Calculated properties

Within r2SCAN+rVV10, a surface Al atom (bonded to 4 O; 2.2 Å below the adsorbate-free surface's top heavy atom) beside intact adsorbed pyridine on pristine surface of amorphous Al2O3 (at a coverage of 0.90/nm²) (remark: one small patch, and a learned potential made the glass; a bond of the surface opens) is found to have a min. Al-O bond distance of 1.73 angstrom and a distance from Al to its farthest bonded O neighbor of 1.81 angstrom.